| Crystal | Case | Method | Remark | Excess stress per surface in the direction of the 5.01 Å cell edge (positive values tensile) [N/m] | Surface excess stress per side of the slab, at right angles to the 5.01 Å cell axis (negative if compressive) [N/m] | Excess shear stress abs(σ12) per slab surface (axis 1 along the 5.01 Å lattice vector) [N/m] |
|---|---|---|---|---|---|---|
| a free-standing (101) film of 8 cation layers cut from polar orthorhombic (Pca21) HfO2 | polar axis c, with 1 H2O taken up on each face per 36 Å² cell | r2SCAN+rVV10 | not checked against measurements; includes the effect of the field from its faces' net charge; it may have no barrier to the lower form; only metastable | -2.90 | 1.79 | 0.66 |